RPBE//rev-vdW-DF2 gives the reaction Ru(acac)3* + O* → Ru(CH3C(O)CHC(CH2)O)(acac)2* + OH* on Ru(10-15) (acac: acetylacetonate) an activation barrier from the separately adsorbed reactants of 1.95 eV. optB88-vdW//rev-vdW-DF2 predicts that the reaction HCOOH* + Br* → HCOO* + HBr* on the Mo(321) surface (remark: the same calculation in rev-vdW-DF2 missed its lab check) has an activation barrier from the separately adsorbed reactants of 1.40 eV.